With r2SCAN, we obtain for a Ru atom occupying a Ti lattice site (site 1 of 2) in D024 Pd3Ti (P63/mmc) (1 in 12) a density of states within about 0.4 eV of the Fermi level of 0.385 states/eV per atom, a spin polarisation near the Fermi level of 2.33 %, a net spin moment of the cell of 4.171 μB and a largest spin moment on one atom of 2.489 μB. With r2SCAN, we obtain for the (010) surface of Ag3Zn3Ga2 (C2/m) (8.5 Å film) a work function of 4.21 eV. Calculations on Ga2AgAsSe2 (F222) with PBEsol yield a volume of 23.8 Å³ per atom. With LDA, we obtain for La2Au4CuGa3 (P-4m2) a density of states within about 0.4 eV of the Fermi level of 0.551 states/eV per atom. With PBEsol, we obtain for a neutral missing Np atom in Co2Np (Fd-3m) (24-atom cell, Np-rich) (remark: doubtful) a formation energy of 1.90 eV. With HSEsol, we obtain for Ru5Nb3Ti2 (C2/m) a theoretical band gap of 0.00 eV. Calculations on Cs substituting for Rb (site 1 of 2) in RbSe (P31m) (1 in 18) with SCAN yield a theoretical widest gap near the Fermi level of 1.252 eV and a theoretical gap between filled and empty levels of 1.252 eV. Calculations on a Si atom occupying a Ge lattice site (site 2 of 7) in Sn5Ge7 (Cm) (14.3% Si) with r2SCAN yield a lattice constant a of 22.11 Å, a lattice constant b of 4.254 Å, a lattice constant c of 7.004 Å, a mean distance from the doped site to its 4 nearest neighbours of 2.524 Å and a change in volume per atom of -1.103 %. Measurements on Ga0.8Al0.2N (alloy, P63mc) find an optical gap of 3.88 eV (film, 298 K, n-type, on sapphire, transmission cut-off near 320 nm, optical transmission). With HSE06, we obtain for a B atom occupying a Ga lattice site (site 2 of 2) in ordered Ga0.8Al0.2N (Imm2) (5% B) a theoretical widest gap near the Fermi level of 3.546 eV and a theoretical gap between filled and empty levels of 3.546 eV. Calculations on the (001) surface of SnF3 (Fm-3m) (8.7 Å film) with PBEsol yield an ionization energy of 7.93 eV. Calculations on the (1 0 1) surface plane of Fe3Ta2La (P4/mmm) (11.6 Å film) with r2SCAN yield a density of states within about 0.2 eV of the Fermi level of 0.872 states/eV per atom. Calculations on the (1 0 0) surface plane of CoFeCaC2 (I-4m2) (6.8 Å film) with r2SCAN yield an electron affinity of 4.23 eV.